Calculated properties

When barium aluminum oxide (Ba3AlO4) (Pnma) is calculated with r2SCAN meta-GGA, the root-mean-square displacement of Ba along one axis at 298 K is 0.095 Å, the root-mean-square displacement of Al along one axis at 298 K is 0.078 Å and the root-mean-square displacement of O along one axis at 298 K is 0.112 Å. We ran r2SCAN meta-GGA on RbGaCr2O8 (C2/m) and found that its calculated energy gap is 2.66 eV. When hexagonal germanium oxide (at 600 K) is calculated with r2SCAN meta-GGA, the median phonon group velocity (heat-carrying modes, minimum-κ direction) is 1.8 km s⁻¹ and the median τ of heat-carrying phonons along the direction of lowest κ is 4.4 ps. When LuSn2 intermetallic (Cmcm) is calculated with r2SCAN meta-GGA, the average on-site IFC (Lu) is 95 N/m and the average on-site IFC (Sn) is 86 N/m. We ran HSE06 + SOC on Ag2GeSeS2 (Cmc2_1) and found that its Seebeck coefficient S of the undoped material at 900 K is -572 μV/K. When 3R β-CuSCN (R3m) is calculated with r2SCAN meta-GGA (remark: signs depend on the cell's orientation), the piezoelectric charge coefficient d15 is 3.2 pC/N, the piezoelectric charge coefficient d22 is 2.0 pC/N, the piezoelectric charge coefficient d31 is -0.4 pC/N and the piezoelectric charge coefficient d33 is -0.2 pC/N. We ran r²SCAN + SOC on electron transport in BaCuSi2P3 (P2_1/m) (remark: The undoped crystal's own electrons and holes change the coefficient by 10 μV/K or more up to 10¹⁸ per cm³ at 900 K, and the second set's often at heavier doping and lower temperature too. Those values hang on the gap, and on giving electrons and holes the same relaxation time. r2SCAN usually makes a gap too narrow. HSE06 gives these bands a gap of 1.13 eV) and found that its thermoelectric power (TEP) at 600 K with doping of 1e+18 per cubic centimetre is -495 μV/K, its thermoelectric power (TEP) at 600 K with doping of 1e+19 per cubic centimetre is -300 μV/K and its thermoelectric power (TEP) at 600 K with doping of 1e+20 per cubic centimetre is -121 μV/K. When electrons in LiZnPO4·H2O (Pna21) is calculated with r²SCAN + SOC, the thermoelectric power (TEP) at 300 K with doping of 1e+18 per cubic centimetre is -412 μV/K, the thermoelectric power (TEP) at 300 K with doping of 1e+19 per cubic centimetre is -221 μV/K and the thermoelectric power (TEP) at 300 K with doping of 1e+20 per cubic centimetre is -72 μV/K. When SrSn2Cl6·5H2O (C2/c) is calculated with r²SCAN+rVV10, the mean phonon frequency ⟨ω⟩ for Sr atoms is 125 cm⁻¹, the mean phonon frequency ⟨ω⟩ for Sn atoms is 87 cm⁻¹, the mean phonon frequency ⟨ω⟩ for O atoms is 373 cm⁻¹, the mean phonon frequency ⟨ω⟩ for H atoms is 1638 cm⁻¹ and the mean phonon frequency ⟨ω⟩ for Cl atoms is 138 cm⁻¹. When electron transport in BaAlGeF (P4/nmm) is calculated with r²SCAN + SOC (remark: The undoped crystal's own electrons and holes change the coefficient by 10 μV/K or more up to 10²⁰ per cm³ at 300 K, up to 10²⁰ at 600 K and up to 10²⁰ at 900 K, and the second set's often at heavier doping and lower temperature too. Those values, of which some even have their sign reversed, hang on the overlap, and on giving electrons and holes the same relaxation time. r2SCAN can close a real gap. HSE06 gives these bands no gap), the maximum PF/τ at 300 K is 2.3 ×10¹⁰ W/(m K² s), the maximum PF/τ at 600 K is 8.6 ×10¹⁰ W/(m K² s) and the maximum PF/τ at 900 K is 16 ×10¹⁰ W/(m K² s). When KNaGdTaO5 (P4/nmm) (at 300 K) is calculated with r2SCAN meta-GGA, the κ_lat is 2.5 W/m·K, the κ_lat without phonon-isotope scattering is 2.5 W/m·K, the lattice thermal conductivity including grain-boundary scattering (100 nm grains) is 1.9 W/m·K, the lattice thermal diffusivity α_L is 1.1 mm²/s, the C_V per unit volume is 2.29 MJ/(m³ K) and the mode-heat-capacity-weighted average anharmonic linewidth as a percentage of frequency is 5.2. When electron transport in holmium pentaphosphide (HoP5) (P2_1/m) is calculated with r²SCAN + SOC (remark: The undoped crystal's own electrons and holes change the coefficient by 10 μV/K or more up to 10¹⁹ per cm³ at 600 K and up to 10¹⁹ at 900 K, and the second set's often at heavier doping and lower temperature too. Those values hang on the gap, and on giving electrons and holes the same relaxation time. r2SCAN usually makes a gap too narrow. In the DFT code and without spin-orbit coupling, HSE06 gives these bands a gap of 0.67 eV), the maximum PF/τ at 300 K is 4.0 ×10¹⁰ W/(m K² s), the maximum PF/τ at 600 K is 11 ×10¹⁰ W/(m K² s) and the maximum PF/τ at 900 K is 21 ×10¹⁰ W/(m K² s).